First-principles data

MgTaN₂ (I4₁/amd)
functional: r2SCAN, from the optical spectrum
intraband plasma frequency: 5.56 eV

YCBr (C2/m)
functional: r2SCAN+rVV10, from the optical spectrum
intraband plasma frequency: 3.77 eV